Formula	Space group	Case	Functional	Remark	Result	observed
HfZrTi2Si4	Pm	-	PET-OMat-S (machine-learned potential)	without LO-TO splitting	ω_max(Γ) 413 cm^-1	-
Be2Br5ClCs2	Cm	-	HSE	-	calculated band gap E_g 5.81 eV	-
AgC2K	P4/mmm	-	HSE06+BSE	-	exciton binding energy (lowest direct state) 0.932 eV; real part of the complex refractive index at 589 nm with excitonic effects 2.171	-
GeNaSb	P63mc	-	r²SCAN+SOC	-	calculated band gap E_g 0.19 eV	-
rock-salt SrO	Fm-3m	-0.8% biaxial strain in the (001) plane	HSE	-	calculated band gap E_g 4.74 eV	unstrained SrO (Fm-3m): band gap = 5.7 eV
BIn3N2P2	P-4m2	-	HSE	-	lowest Γ-point phonon frequency excluding acoustic modes (imaginary reported as negative) 76.15 cm^-1	-
monoclinic Ga2S3	Cc	-	r²SCAN	doubtful: two programs disagree under PBEsol	avg. NN distance r_NN 2.247 Å	-
TaNb4N5	P-6m2	-	PET-MAD-S 1.6 (machine-learned potential)	-	lowest Γ-point phonon frequency excluding acoustic modes (imaginary reported as negative) 95.73 cm^-1	-
CoCN2 (cobalt carbodiimide)	P63/mmc	-	optPBE-vdW	-	N(E) within ~0.4 eV of E_F 0.425 states/eV per atom	-
F6LiRbZr	P312	-	HSE	-	calculated band gap E_g 9.46 eV	-
Cd2HgS2Te	Imm2	+3% biaxial strain in the (010) plane, other dimensions held	HSE	-	calculated lowest direct bandgap 0.809 eV; elastic strain energy 17.74 meV atom⁻¹; mean in-plane stress σ_∥ (positive = tensile) 3.115 GPa	-
ClIRb2	Amm2	-	GGA-PBEsol	-	incompressibility 12 GPa	-
AuPd	Pmma	on the lattice of AuAg	HSE12s	-	calculated band gap E_g 0.00 eV	-
AgAuFr2S2	C2/m	-	r²SCAN+D3(BJ)	-	low-frequency dielectric constant 7.3	-
AsNNbTa	Pmm2	-	PBEsol+DMFT	-	maximum long-time d-shell magnetic moment in the paramagnetic phase 0.048 Bohr magnetons; largest equal-time local magnetic moment of any d shell 1.718 Bohr magnetons; ratio of the quasiparticle effective mass to the band mass 1.048	-
Na2Rb2STe	P4mm	-	GGA-PBEsol	-	volume per atom 31.8 Å³/atom	-
Hg2Zn4S5Se	R3m	+2% biaxial strain in the (0001) plane	HSE	-	calculated band gap E_g 1.55 eV	-
I4In2Sn	C2/m	at 2 GPa	HSE	-	calculated lowest direct bandgap 0.840 eV	-
Ir10MoTa	C2/m	-	HSE	-	volume per atom 14.3 Å³/atom	-
antiperovskite HLi3S	-	-	PET-OMat-S (machine-learned potential)	-	volume per atom 11.0 Å³/atom	-
half-Heusler titanium cobalt antimonide	F-43m	+2.4% biaxial strain in the (001) plane, other dimensions held	PBE0	-	calculated band gap E_g 2.03 eV	-
Pb3Se2Te4Zn3	P1	-	HISS	-	calculated band gap E_g 1.13 eV	-
Cl2KTl	R-3m	-	GGA-PBEsol	-	calculated band gap E_g 3.52 eV	-
Mg2Zn3O5	Imm2	-	r²SCAN	-	low-frequency dielectric constant 7.4	-